Simulation summary

## monoclinic HfO₂ with 1.5 S-for-O substitutions per nm² on its originally clean (1̄11) facet, reaction O(surface) + H2S(g) → S(surface) + H2O(g), 1.31 nm² surface cell
RPA@PBEsol//r2SCAN+rVV10 results
remark: not checked against measurements
average reaction energy from zero to this coverage: -0.35 eV

## fluorinated α-Al₂O₃(0001), with 15.3 bridging F per nm², after replacing 4.4 O per nm² by 2 F each, reaction O(surface) + 2 HF(g) → 2 F(surface) + H2O(g), 1.37 nm² surface cell
rev-vdW-DF2//r2SCAN+rVV10 results
remark: not checked against measurements; a rebuilt layer, which a real surface needn't reach
average reaction energy from zero to this coverage: -0.65 eV
coverage-averaged reaction energy, 2.9 nm⁻² → this coverage: -0.99 eV

## initially unpassivated nickel (111) surface with hydrogen adsorbed to an areal density of 6.4 atoms/nm², reaction 1/2 H2(g) → H(surface), 0.62 nm² surface cell
RPBE//r2SCAN+rVV10 results
remark: r2SCAN+rVV10 missed its lab check; its electronic state is in doubt
average reaction energy from zero to this coverage: -0.37 eV
coverage-averaged reaction energy, 4.8 nm⁻² → this coverage: -0.40 eV

## β-Si₃N₄(0001) carrying NH₂ at 6.0 per nm² and NH at 6.0 per nm², with 2.0 NH₂ per nm² converted to F, reaction NH2(surface) + HF(g) → F(surface) + NH3(g), 1.50 nm² surface cell
RPBE//r2SCAN+rVV10 results
remark: not checked against measurements
average reaction energy from zero to this coverage: -1.18 eV
coverage-averaged reaction energy, 0.7 nm⁻² → this coverage: -1.21 eV